Computed values

* vacancy-compensated Ca-doped Pca2₁ HfO2, Ca on 6.25% of cation sites and vacancies on 3.12% of O sites, (111) film, 0% biaxial strain, Hf30Ca2O62 SQS cell, homogeneous polarization switching via the tetragonal phase: r²SCAN+rVV10 (remark: this method missed its lab check; the tetragonal structure is distorted; real films switch at far lower fields) intrinsic coercive field from the path's steepest slope (forward) 16.1 MV/cm, intrinsic coercive field from the path's steepest slope (backward) 10.8 MV/cm
* wurtzite GaN with 16.7% Be and 16.7% Ti on the cation sublattice, no applied stress, one quasirandom Ga32Be8Ti8N48 supercell, single-domain homogeneous reversal by way of the h-BN-type structure: LDA (remark: the same calculation in r2SCAN+rVV10 missed its lab check; real films switch at far lower fields) intrinsic coercive field from the path's steepest slope (forward) 24.9 MV/cm, intrinsic coercive field from the path's steepest slope (backward) 25.0 MV/cm
* wurtzite AlN with 25% Mg and 25% Sn on the cation sublattice, no applied stress, one quasirandom Al24Mg12Sn12N48 supercell, single-domain homogeneous reversal by way of the h-BN-type structure: r²SCAN (remark: the same calculation in r2SCAN+rVV10 missed its lab check; real films switch at far lower fields) intrinsic coercive field from the path's steepest slope (forward) 25.3 MV/cm, intrinsic coercive field from the path's steepest slope (backward) 24.3 MV/cm
* wurtzite GaN with Zn on 8.33% of the cation sites and Ge on 8.33% of the cation sites, stress-free, one quasi-random Ga40Zn4Ge4N48 cell, uniform polarization reversal through the layered hexagonal structure: GGA-PBEsol (remark: the same calculation in r2SCAN+rVV10 missed its lab check; real films switch at far lower fields) intrinsic coercive field from the path's steepest slope (forward) 37.6 MV/cm, intrinsic coercive field from the path's steepest slope (backward) 38.0 MV/cm